DFT results

formula, space group, case, theory, lowest zone-centre optic phonon wavenumber calculated with PBEsol (negative when imaginary) [1/cm], PBEsol wavenumber of the highest mode at q = 0 with no LO-TO correction [1/cm], "min ω_ph(q) over cell-doubling q (PBEsol, < 0 if imaginary) [1/cm]", "GGA-PBEsol frequency of the leading phonon instability (negative, 0 if absent) [1/cm]", maximum phonon frequency (PBEsol) [1/cm], centroid of the PBEsol phonon density of states [1/cm]
B2 YZn, Pm-3m, at: M, "PBEsol, harmonic", 148, 148, 42, 0, 174, 113